Ac1 Na1 O8 W2 (I-4) by r²SCAN shifted to the HSE06 gap => refractive index perpendicular to the c axis at 589 nm 1.98, refractive index along the c axis at 589 nm 1.94
C17H15BF2N2O2 (P-1) by r²SCAN+rVV10 shifted to the HSE06 gap => refractive index at 589 nm for light polarized at 22° to a 1.56, n at 589 nm along the indicatrix axis 14° from the crystallographic c axis 1.86, RI at 589 nm (vibration direction 37° from b) 3.62
Br4 Cl2 Rb2 Zr1 (I4/mmm) by r²SCAN+rVV10 shifted to the HSE06 gap => refractive index perpendicular to the c axis at 589 nm 1.95, refractive index along the c axis at 589 nm 1.89
Bi4O3(BO3)2 (P21/c) by r²SCAN shifted to the HSE06 gap => nb(589 nm) 2.25, n at 589 nm along the indicatrix axis 43° from the crystallographic c axis 2.27, refractive index at 589 nm for light polarized at 44° to a 2.29
disilicon hexaiodide (SiI3) (R-3) by r²SCAN+rVV10 shifted to the HSE06 gap => refractive index perpendicular to the c axis at 589 nm 2.25, refractive index along the c axis at 589 nm 2.04
Nb2 O8 Rb3 Y1 (P-3m1) by r²SCAN shifted to the HSE06 gap => refractive index perpendicular to the c axis at 589 nm 1.78, refractive index along the c axis at 589 nm 1.84
Ca2CrNb2O8 (P-1) by r²SCAN+U shifted to the HSE06 gap => n at 589 nm along the indicatrix axis 16° from the crystallographic c axis 2.15, RI at 589 nm (vibration direction 38° from b) 2.18, refractive index at 589 nm for light polarized at 44° to a 2.27
bismuth(III) arsenate (BiAsO4) (Cmcm) by r²SCAN shifted to the HSE06 gap => refractive index n along [100] at λ = 589 nm 2.08, nb(589 nm) 2.09, refractive index along the c axis at 589 nm 2.03; vs experiment: BiAsO4 (tetrarooseveltite, scheelite type, I41/a): refractive index 2.2 (at 589 nm, mean index); BiAsO4 (β, I41/a): refractive index 2.2 (at 589 nm, only one index listed)
Ag2 Cr2 Ni1 S6 (C2/m) by r²SCAN shifted to the HSE06 gap => refractive index along the c axis at 589 nm 3.32, nb(589 nm) 3.51, n(589 nm) for E ⊥ bc 4.31
F6 H6 Hf1 O2 (P-3m1) by r²SCAN+rVV10 shifted to the HSE06 gap => refractive index perpendicular to the c axis at 589 nm 1.38, refractive index along the c axis at 589 nm 1.36
B2 Co1 Cr1 O6 (R-3) by r²SCAN+U shifted to the HSE06 gap => refractive index perpendicular to the c axis at 589 nm 2.20, refractive index along the c axis at 589 nm 2.10
C14H12Br2O2 (P-1) by r²SCAN+rVV10 shifted to the HSE06 gap => refractive index at 589 nm for light polarized at 35° to a 1.59, RI at 589 nm (close to the ab-plane normal) 2.09, RI at 589 nm (vibration direction 53° from b) 2.16
Ba2 Cl1 H2 I1 O2 (P3m1) by r²SCAN shifted to the HSE06 gap + spin-orbit coupling => refractive index perpendicular to the c axis at 589 nm 1.77, refractive index along the c axis at 589 nm 1.79
AgZnInF6 (P-31c) by r²SCAN shifted to the HSE06 gap => refractive index perpendicular to the c axis at 589 nm 1.54, refractive index along the c axis at 589 nm 1.52
La1 Na2 Te4 Y1 (P2/m) by r²SCAN+rVV10 shifted to the HSE06 gap => n(589 nm, E ⊥ ab) 2.76, nb(589 nm) 3.02, refractive index n along [100] at λ = 589 nm 3.03
Al2 As6 Ba5 (Pbam) by r²SCAN+rVV10 shifted to the HSE06 gap => refractive index n along [100] at λ = 589 nm 3.56, nb(589 nm) 3.63, refractive index along the c axis at 589 nm 3.08
SrMoF6 (P-1) by r²SCAN+U shifted to the HSE06 gap => n at 589 nm along the indicatrix axis 44° from the crystallographic c axis 1.61, RI at 589 nm (vibration direction 39° from b) 1.66, refractive index at 589 nm for light polarized at 47° to a 1.70
Ag2ThBr8 (C2/m) by r²SCAN+rVV10 shifted to the HSE06 gap => nb(589 nm) 1.91, refractive index at 589 nm for light polarized at 23° to a 1.98, n at 589 nm along the indicatrix axis 45° from the crystallographic c axis 2.41
CaIn2SnCl6 (R3) by r²SCAN+rVV10 shifted to the HSE06 gap => refractive index perpendicular to the c axis at 589 nm 2.12, refractive index along the c axis at 589 nm 2.11
F4 Li1 O2 Re1 (P-421m) by r²SCAN+rVV10 shifted to the HSE06 gap => refractive index perpendicular to the c axis at 589 nm 1.85, refractive index along the c axis at 589 nm 1.83
Br2 Dy1 Er1 O2 (P4mm) by r²SCAN+rVV10 shifted to the HSE06 gap => refractive index perpendicular to the c axis at 589 nm 2.06, refractive index along the c axis at 589 nm 1.96
SrO2 (P42/mnm) by r²SCAN shifted to the HSE06 gap => refractive index perpendicular to the c axis at 589 nm 1.74, refractive index along the c axis at 589 nm 1.67
ordered RbNaTe0.5S0.5 (P4mm) by r²SCAN+rVV10 shifted to the HSE06 gap => refractive index perpendicular to the c axis at 589 nm 2.05, refractive index along the c axis at 589 nm 2.08
As1 Cs1 O8 P2 (P-3) by r²SCAN shifted to the HSE06 gap => refractive index perpendicular to the c axis at 589 nm 1.64, refractive index along the c axis at 589 nm 1.68